Computed values

transition-state theory on r2SCAN+rVV10 (no better than guessing on published processes) gives the initial uptake of dicarbonyl(methylcyclopentadienyl)(nitrosyl)molybdenum after the inhibitor acetylacetone (enol) (100 Pa; a full layer wherever it stays) on bare W(110) versus amorphous Si3N4 with 4.3 NH2 and 4.3 NH per nm² (precursor at 10 Pa) (remark: this method missed its lab check on sticking probabilities; first steps on ideal surfaces, not a film's selectivity; one patch of a glass that a learned potential made; the slab has a lower form; this approach missed its lab check on selectivity; uptake on W(110) is rough) a log10 of the uptake rate on W(110) over that on Si3N4 (150 °C) of -0.3, a log10 of the uptake rate on W(110) over that on Si3N4 (250 °C) of -0.8 and a log10 of the uptake rate on W(110) over that on Si3N4 (350 °C) of -1.2.